Simulation summary

formula & space group & system & method & result & observed \\
\hline
Bi4GeSe7 & P-3m1 & - & HSE06+D3 & calculated E_gap 0.62 eV & - \\
RbCeTe2 & R-3m & - & r2SCAN meta-GGA & compression modulus 27 GPa & - \\
Fe4GeC12O12S4 & P-1 & - & DD-r2SCANH with spin-orbit coupling & smallest vertical gap relative to the band gap E_g, both from DD-r2SCANH 0.02 eV & - \\
6H-SiC & P6_3mc & - & the Bethe-Salpeter equation (on r2SCAN's bands) & lowest singlet exciton binding energy from the Bethe–Salpeter equation 0.139 eV; splitting between the lowest singlet and the first non-dark singlet 139 meV; energy of the lowest singlet exciton relative to the lowest triplet 5.0 meV & exciton binding energy = 60 meV (6H, approximate value) \\
Pt3Ga & P4/mbm & (101) facet & r2SCAN meta-GGA & surface energy γ 1.64 J/m2 & - \\
Mg4VO5 & I4/m & - & r2SCAN+rVV10 & density ρ 4.03 g cm⁻³; decomposition energy ΔE_d (compound minus competing phases) 25 meV per atom; crystal binding energy relative to isolated atoms 5.50 eV atom⁻¹ & - \\
Zr5Ge3 & P63/mcm & - & r2SCAN meta-GGA & elongation of the equilibrium crystal shape 1; flatness of the crystal's equilibrium form 1.11; surface area fraction of the dominant form on the equilibrium crystal shape 38 %; average surface energy γ_avg of the Wulff particle 1.837 J/m2; energy of formation of a 5 nm nanocrystal -0.588 eV atom⁻¹; sphericity of the Wulff shape 0.96 & - \\
Sr9Sn3O2 & P-3m1 & - & r2SCAN meta-GGA & net magnetization 0.00 Bohr magnetons per atom & - \\
Rb2MoO4 & C2/m & (001) surface & r2SCAN meta-GGA & surface energy γ 0.21 J/m2 & - \\
CdSb2Se4 & C2/m & - & r2SCAN meta-GGA & formation energy per atom -0.41 eV atom⁻¹ & - \\
Sc5O7 & C2/m & (20-1) surface & r2SCAN meta-GGA & surface energy γ 1.25 J/m2 & - \\
Ba24Sr11ScO36 & Pmm2 & (001) facet & r2SCAN meta-GGA & surface energy γ 0.43 J/m2 & - \\